Compound; Case; Functional; Remark; Harmonic wavenumber of the highest localised defect vibration (host immobilised) [cm-1]; Average Bader effective charge of the O in question [e]
single water molecule incorporated molecularly or as two hydroxyl groups in melt-quenched amorphous InGaZnO4 (3 K/ps); charge 0, as two hydroxyls, with O bonded to Zn at 2.17 Å, In at 2.21 Å, Ga at 2.31 Å, and O bonded to Ga at 1.99 Å, In at 2.15 Å; r2SCAN; a learned potential made the glass; 3532; -1.27